According to MACE-MPA-0 (machine-learned potential), BiVO2Se2 [#65] has a volume of 19.6 Å³/atom. At the PET-OMat-S (machine-learned potential) level, La2MnAlO6 [P4/mmm] (at 5 GPa) shows a volume of 11.3 Å³/atom. According to SevenNet-0+D3(BJ) (machine-learned potential), NaLiTa2O6 [#225] (at a pressure of 2.5 GPa) has a volume of 12.2 Å³/atom. According to PBE+D3(BJ), MoReS4 [#187] has a volume of 17.0 Å³/atom.